## clean (111) surface of rhodium, surface Rh atom (bonded to 9 Rh, and to F of the adsorbate; level with the adsorbate-free surface's top heavy atom; one of 7 alike) beside the adsorbed product of the step MoF6 → MoF5* + F*, coverage 1.01 per nm²
RPBE ΔSCF on r²SCAN+rVV10 geometries results
remark: its lab check passed, but had no case like this; the product may have lower forms
Rh 3d5/2 binding energy (referenced to the Fermi level, calibrated to one measured line): 306.85 eV
Rh 3d5/2 chemical shift referenced to the substrate's own Rh 3d5/2 line: -0.37 eV

## amorphous indium gallium oxide with an atomic In:Ga ratio of 1:1, Ga atom (neighbours O at 1.82, 1.83 and 1.90 Å; nearest metal Ga at 3.15 Å; 1.87 Å from the defect) with the most spin in its sphere at an O vacancy (charge +1; the missing O was bonded to 3 Ga; nearest metals Ga at 1.9 Å, Ga at 2.1 Å, Ga at 2.3 Å, Ga at 3.3 Å and In at 3.4 Å)
HSE06 on r²SCAN geometries results
remark: not checked against measurements; a learned potential made the glass; the structure isn't a minimum in HSE06; it may ionize in a larger cell; this method's Ga and In couplings were 30 to 70% too small in two measured radicals; the isotropic part lacks core polarization; this form is never the stable one in HSE06
isotropic hyperfine parameter for ⁶⁹Ga: 1669 MHz
smallest-magnitude principal value of the ⁶⁹Ga hyperfine tensor: 1609 MHz
⁶⁹Ga hyperfine coupling Ayy (intermediate-magnitude principal value): 1611 MHz
⁶⁹Ga hyperfine coupling Azz (largest-magnitude principal value): 1789 MHz

## hydroxylated α-Al2O3(0001), with 15.3 bridging OH per nm², N atom (in C4H12NSi; bonded to 2 C and Si; accepting an H bond from O) of the adsorbed product of the step O-H* + SiH2(NEt2)2 → O-SiH2(NEt2)* + HNEt2, coverage 0.73 per nm²
r²SCAN ΔSCF on r²SCAN+rVV10 geometries results
remark: its lab check passed, but had no case like this; the product may have lower forms
binding energy Eb of the nitrogen 1s level with respect to the vacuum level of the surface without adsorbates (calibrated to one measured line): 402.79 eV

## Ga-site-doped InGaZnO4 (R3m, Hf/(Hf + Ga) = 4 at.%, N_Hf = 4.9×10²⁰ cm⁻³), crystal with Ga and Zn in separate layers, periodic array of neutral dopants, at the undoped r2SCAN lattice, no spin-orbit coupling
LAK on r²SCAN geometries results
remark: the same calculation in HSE06 missed its lab check
m_opt,∥c (undoped host, RBA, matched electron concentration): 0.361 m_0
basal-plane (⊥ c) electron conductivity mass of the pristine host under equivalent rigid-band n-type doping: 0.358 m_0

## amorphous HfO2 with 6.7 OH per nm², surface Hf atom (bonded to 6 O, and to N of the adsorbate; 1.4 Å below the adsorbate-free surface's top heavy atom) beside intact adsorbed Hf(NMe2)4, coverage 0.84 per nm²
PBEsol ΔSCF on r²SCAN+rVV10 geometries results
remark: its lab check passed, but had no case like this; one small patch, and a learned potential made the glass; at best metastable, as a reacted form is lower; a bond of the surface opens; less sure for a transition metal in a compound
Hf 4f7/2 chemical shift referenced to the substrate's own Hf 4f7/2 line: 0.48 eV

## α-quartz SiO2(0001) with a geminal silanol density of 9.7 nm⁻², etch step (*O)2SiF2 + NH3(g) → (*O)SiF2(NH2) + *OH (NH3 breaking the Si-O back bond), 1.44 nm² cell
r²SCAN+rVV10 results
remark: charges from the smooth valence density
transition-state Bader charge summed over all atoms of the incoming gas: 0.05 e
total QTAIM charge of the gas-derived atoms with the reaction products adsorbed: -0.02 e

## Br atom elimination from PCl2Br upon gas-phase electron capture to leave the PCl2⁻ anion
PBE0-D3(BJ)//ωB97X-D3(BJ) results
remark: not checked against measurements
thermochemical threshold at 0 K: 1.14 eV

## gas-phase dissociative ionization e⁻ + RuEt(CO) → Ru(CO)⁺ + C2H5 + 2 e⁻
PBE0-D3(BJ)//ωB97X-D3(BJ) results
remark: not checked against measurements
thermochemical threshold at 0 K: 9.97 eV

## amorphous phase of Zn2SiO4, reaction Zn-O + H2O → Zn-OH + H-O of one molecule with one Zn-O bond, at one 1.88 Å bond picked for a low transition state, with the attacked Zn bonded to 5 O, and the leaving O to 1 Si and 1 Zn at an angle of 145° to the bond
r²SCAN+rVV10 results
remark: this method missed its lab check on reaction energies; a learned potential made the glass; other bonds change too; the search is unsure in glasses with a metal; the molecule falls apart with no barrier; includes a lasting rearrangement of the glass; includes a settling of the glass itself
change in Gibbs free energy on reaction at 1 bar per gaseous species and 25 °C: -0.76 eV
change in Gibbs free energy on reaction at 1 bar per gaseous species and 400 °C: -0.11 eV
change in Gibbs free energy on reaction at 1 bar per gaseous species and 900 °C: 0.72 eV

## bare Si(100), with buckled dimers (p(2×2)), B atom (bonded to 3 H, and to 2 Si of the surface) of intact adsorbed BH3, coverage 0.85 per nm²
r²SCAN ΔSCF on r²SCAN+rVV10 geometries results
remark: not checked against measurements; partly dissociated, with a bond stretched by over 18%
shift in B 1s core ionisation energy relative to boron attached to 3 H in BH3 gas: -4.34 eV
B 1s XPS shift due to initial-state effects, relative to B with 3 bonded H neighbors in BH3 vapor: -0.15 eV
B 1s BE shift due to final-state effects, referenced to B with 3 bonded H neighbors in BH3 vapor: -4.19 eV

## the reaction C2* → 2 C* on Si-terminated CoSi2(111)
optB88-vdW//rev-vdW-DF2 results
remark: not checked against measurements; the surface itself rearranges
ΔrE for separately adsorbed species: 1.60 eV

## gaseous IrCp(CO)(PMe3), name: carbonyl(cyclopentadienyl)(trimethylphosphine)iridium
ωB97X-D3(BJ) results
charge on the Ir atom from Hirshfeld population analysis (HPA): -0.06 e
sum of Hirshfeld atomic charges over the C5H5 ligand: -0.05 e
total Hirshfeld charge of the carbon monoxide ligand: -0.14 e
Hirshfeld charge on the trimethylphosphine ligand: 0.25 e

## O-precovered Mo(110) (10.7 O per nm²) with adsorbed MoCl5, 1.12 nm² cell
r²SCAN+rVV10//rev-vdW-DF2 results
remark: the same calculation in rev-vdW-DF2 missed its lab check on clean surfaces; the layer rearranges into a higher form than its reference, and a lower one may exist; it may split as it lands; an adsorbed state may be short-lived; the layer has a lower arrangement that the search missed
ΔΔE_ads vs. clean surface (positive = weaker binding): 3.77 eV

## fluorinated (111)-oriented slab of bixbyite In2O3 with 3.4 × 10¹⁴ fluorine atoms per cm², top In atom (originally bonded to 3 O and 3 F) carrying 1 PMe3, 1.78 nm² cell
r²SCAN+rVV10 results
remark: a state may be metastable
Bader net atomic charge (NAC) of In: 1.78 e
summed ligand Bader charge: 0.40 e
outward atomic displacement of In: 0.22 Å
bond length from the In atom to its nearest bonded surface atom: 2.12 Å
residual coordination number of the In atom to the surface: 6

## zinc blende SiGe, substitutional zinc on the silicon site, an ordered alloy, in its lowest form at each charge
HSE06 results
remark: not checked against measurements
(0/-1) level relative to the valence band maximum: 0.14 eV
pressure coefficient of the energy separation from the VBM up to the (0/-1) level: -3 meV/GPa
pressure coefficient of EC − ε(0/-1): -15 meV/GPa

## t-Hf0.5Zr0.5O2 (P42/nmc), clamped to the polar phase's (111) plane at -3% biaxial strain, in its own lowest orientation, one quasi-random Hf16Zr16O64 cell
r²SCAN+rVV10 results
remark: this method missed its lab check; the tetragonal cell is distorted, and is tetragonal only on average
mean strain-clamped static permittivity, electronic plus ionic: 21.3
out-of-plane static permittivity at fixed strain, fourfold axis about 55° from the film normal: 13.4
ε_min^S (static, smallest principal value): 13.0
intermediate principal value of the clamped static dielectric tensor: 17.2
largest principal static dielectric constant at fixed strain: 33.8

## neutral Se atom interacting with a neutral Sn atom in vacuum, lowest electronic state found, classical scattering by the repulsive part of the potential, by centre-of-mass energy
scalar-relativistic Hartree-Fock results
remark: not checked against measurements
momentum-transfer cross section at 100 eV: 4.84 Å²
momentum-transfer cross section at 300 eV: 3.07 Å²
momentum-transfer cross section at 1000 eV: 1.72 Å²
momentum-transfer cross section at 3000 eV: 0.895 Å²

## neutral Ag atom interacting with a neutral Cd atom in vacuum, lowest electronic state found, head-on collision, by centre-of-mass energy
scalar-relativistic PBE0 results
remark: not checked against measurements
internuclear separation at closest approach for E = 1 eV: 2.156 Å
internuclear separation at closest approach for E = 3 eV: 1.988 Å
internuclear separation at closest approach for E = 10 eV: 1.749 Å
internuclear separation at closest approach for E = 30 eV: 1.506 Å
internuclear separation at closest approach for E = 100 eV: 1.224 Å
internuclear separation at closest approach for E = 300 eV: 0.960 Å

## a 5-layer stack of GaS in AbbA BccB AbbA BccB AbbA stacking, sites lettered from the bottom, anions in capitals
HSE06 on r²SCAN+rVV10 geometries results
remark: not checked against measurements
zone-center VBM energy with the top-side vacuum level set to zero: -6.220 eV
VBM weight on layer 1 from the bottom: 8 %
VBM weight on layer 2 from the bottom: 25 %
VBM weight on layer 3 from the bottom: 34 %
VBM weight on layer 4 from the bottom: 25 %
VBM weight on layer 5 from the bottom: 8 %

## gaseous Hf(NMe2)2, name: bis(dimethylamido)hafnium
CCSD(T)//ωB97X-D3(BJ) results
remark: not checked against measurements
vertical ionisation energy (VIE): 6.10 eV
adiabatic ionisation energy: 5.95 eV

## tetragonal (P4mm) KNbO3(001) sandwiched between short-circuited Al(001) electrodes, 16 cation planes thick, ending in NbO2 below and KO above, fcc Al strained to fit the film, abrupt single-domain model, polarized away from the top interface
r²SCAN+rVV10 results
remark: not checked against measurements
average out-of-plane polar off-centering of cations relative to anions in the bulk: 0.14 Å

## InGaZnO4 (amorphous, quench rate = 270 K/ps), O atom (bonded to 3 Ga and 1 Zn; 3.10 Å from the defect) at interstitial H (charge -1; as a hydroxyl; nearest metals Zn at 2.5 Å, Ga at 2.8 Å, In at 2.9 Å, Zn at 3.0 Å and Ga at 3.1 Å)
LAK on r²SCAN geometries results
remark: such values missed their lab check; a learned potential made the glass; metals trap two of the electrons, and in HSE06 such forms are almost never as stable as charge +1; includes a lasting rearrangement of the glass
electric quadrupole coupling constant C_Q of the O-17 nucleus: 3.33 MHz

## SiCH3 adsorbate on the Ni/Si-terminated NiSi(111) facet
RPBE//rev-vdW-DF2 results
remark: the same calculation in rev-vdW-DF2 missed its lab check
formation energy w.r.t. CH4(g) + SiH4(g) + H2(g): -0.39 eV

## the gas-phase reaction Zn(hfac)2 → Zn(hfac) + hfac, hfac: hexafluoroacetylacetonato
a collision-limit estimate on ωB97M-V//PBE0-D3(BJ) results
remark: not checked against measurements
upper bound on log10(k∞/s⁻¹) at 200 °C: -26.2
upper bound on log10(k∞/s⁻¹) at 300 °C: -17.8
upper bound on log10(k∞/s⁻¹) at 400 °C: -11.9